Computed values

* tetragonal lithium lanthanum rhodium boride (Li2La2Rh4B) (I4/mmm, No. 139): DFT-r2SCAN real permittivity ε′ at 633 nm 6.3, ε2 at 633 nm 20
* rhombohedral magnesium palladium copper antimonide (Mg2Pd4CuSb) (R-3m, No. 166): DFT-r2SCAN real permittivity ε′ at 633 nm -6.7, ε2 at 633 nm 13
* tetragonal V-Fe-Pd-Pt compound VFePdPt (I-4m2, No. 119): DFT-r2SCAN real permittivity ε′ at 633 nm 1.2, ε2 at 633 nm 32
* tetragonal Hf-Zr-Co compound HfZr2Co2 (P4/mbm, No. 127): DFT-r2SCAN real permittivity ε′ at 633 nm -1.7, ε2 at 633 nm 24
* tetragonal La-Ag-Sn compound LaAg2Sn2 (P4/nmm, No. 129): DFT-r2SCAN real permittivity ε′ at 633 nm -0.76, ε2 at 633 nm 19
* tetragonal Ca-Ta-Ru compound CaTaRu2 (P4/mmm, No. 123): DFT-r2SCAN real permittivity ε′ at 633 nm 2.7, ε2 at 633 nm 14
* orthorhombic Ba-Pt-Cu-In compound BaPtCuIn5 (Imm2, No. 44): DFT-r2SCAN real permittivity ε′ at 633 nm -12, ε2 at 633 nm 26
* tetragonal barium yttrium chromium oxide (Ba2YCr3O8) (P4/mmm, No. 123): r2SCAN+U real permittivity ε′ at 633 nm 5.1, ε2 at 633 nm 0.82